Computed values

Compound & Symmetry & System & Theory & Remark & Equilibrium activation energy of diffusion by vacancies, from its most stable site [eV] \\
\hline
cubic Al & Fm3̄m, No. 225 & Fe solute & DFT (r2SCAN) & this method missed its lab check on differences between solutes & 2.06 \\
hexagonal Re & P6₃/mmc, No. 194 & Au solute & RPBE on r²SCAN geometries & the same calculation in r2SCAN missed its lab check on differences between solutes & 4.64 \\
cubic Nb & Im3̄m, No. 229 & Rh solute & PBEsol on r²SCAN geometries & the same calculation in r2SCAN missed its lab check on differences between solutes & 4.25 \\
cubic Ta & Im3̄m, No. 229 & Cd solute & DFT (r2SCAN) & this method missed its lab check on differences between solutes & 3.87 \\